DFT results

PBEsol+U gives TiHfPb2O6 (P4mm, no. 99) ((100) biaxial strain, ε∥ = +1.5%, ε⊥ = 0) a me* of 0.33 m_0. PBE predicts that sodium indate (R-3m, no. 166) (+0.8% (0001) biaxial strain) (remark: without LO-TO splitting) has a highest Γ-point phonon frequency of 454 cm⁻¹. MACE-MPA-0 (machine-learned potential) gives Al2PtCo (Fm-3m, no. 225) (using the CoNiAl2 cell parameters) a shear modulus (VRH average) of 92.06 GPa, a Young's modulus E in the Hill approximation of 251.9 GPa, an elastic constant C11 of 376.4 GPa, an elastic constant C12 of 290.1 GPa, an elastic constant C44 of 151.9 GPa and a Poisson's ratio νH in the Hill approximation of 0.368. In the lab, CuScS2 (trigonal, P3m1) at ambient pressure shows a = 3.733, c = 6.098 Å (single crystal). PBE gives CuScS2 (P3m1, no. 156) (at 6 gigapascals) a cell parameter a of 3.679 Å, a cell parameter along the c axis of 5.902 Å, a crystallographic density Dx of 4.143 g cm⁻³, a mean nearest-neighbor separation of 2.310 Å, a distance from copper to the closest atom in its first coordination shell of 2.228 Å and a maximum first-shell bond length around copper of 2.270 Å. PBEsol gives Co5W (P2/m, no. 10) (using the WMo5 cell parameters) a magnetic moment per atom of 1.39 μ_B/atom. PBEsol predicts that MoGeSi (I4mm, no. 107) (-1.5% (001) biaxial strain) has a cell parameter a of 3.197 Å, a cell parameter along the c axis of 8.069 Å, a crystallographic density Dx of 7.919 g cm⁻³, a mean nearest-neighbor separation of 2.608 Å, a distance from silicon to the closest atom in its first coordination shell of 2.595 Å and a maximum first-shell bond length around silicon of 2.761 Å. Experiment gives C (P63/mmc) a highest zone-centre phonon of 1587 cm⁻¹ (graphite, single crystal, E1u mode, infrared-active). optB88-vdW predicts that graphite (carbon) (P63/mmc, no. 194) (remark: without LO-TO splitting) has a highest Γ-point phonon frequency of 1584 cm⁻¹. PET-MAD-S 1.6 (machine-learned potential) predicts that CuAuTi2Si4 (P-4m2, no. 115) has a lowest optical phonon frequency at Γ (imaginary shown as negative) of 73.21 cm⁻¹. PBEsol predicts that ScBN2 (P3m1) (at 4 GPa) has a cell parameter a of 3.008 Å, a cell parameter along the c axis of 4.977 Å, a crystallographic density Dx of 3.567 g cm⁻³, a mean nearest-neighbor separation of 1.679 Å and a mean distance d_avg of the 4 nearest atoms from the Sc site of 1.997 Å. PET-OMat-S (machine-learned potential) gives Mn3MgLi2O8 (R-3m, no. 166) a volume per atom of 10.3 Å3/atom. PET-OMat-S (machine-learned potential) gives CuCo (P3m1, no. 156) (-1% (0001) biaxial strain) a ΔE vs. the undeformed cell of 2.759 meV/atom and a mean in-plane stress σ∥ (positive = tensile) of -4.007 GPa. PW91 predicts that WTa (R-3m, no. 166) has a volume per atom of 17.6 Å3/atom.